Calculated properties

Crystal	Space group	Case	observed	Theory	Total magnetic moment per atom [μB per atom]
monoclinic V3S4	C2/m	FM ordering	-	r2SCAN+rVV10	0.28
orthorhombic SnCrMnO4	P2_12_12_1	-	-	DFT-r2SCAN	0.00
FeCo2Ni	P4/mmm	+1.2% biaxial strain in the (001) plane	-	DFT-PBEsol	1.58
FeCrO4	-	two-dimensional structure, uniaxial strain of +3% in the sheet plane, transverse to the shortest primitive vector, no Poisson relaxation	-	DFT-PBEsol	0.68
hexagonal Ni2Ge	P6_3/mmc	lattice fixed to that of Pd2Ge	-	DFT-PBE	0.03
rhombohedral FeNi	R-3m	-	Fe0.5Ni0.5 (alloy, Fm-3m): saturation moment per atom = 1.56 μB (single crystal, 300 K, disordered, volume magnetization)	DFT (LDA)	1.41
half-Heusler TmNiSb	-	-	-	DFT-PBEsol	0.57
hexagonal CoCu	P6_3/mmc	-	-	revTPSS	0.79
B2 CoFe	-	under biaxial strain of +2% in the (001) plane, other dimensions fixed	unstrained CoFe (Pm-3m): saturation moment per atom = 2.42 μB (ordered alloy)	r2SCAN+rVV10	2.42
Y10FeIn3	P63/mmc	-	-	DFT-PBE	0.00
CsNiCl3	P63/mmc	+2.4% uniaxial strain along [0001]	-	vdW-DF-cx	0.40
tetragonal ScFeBC	P4mm	-	-	DFT-r2SCAN	0.46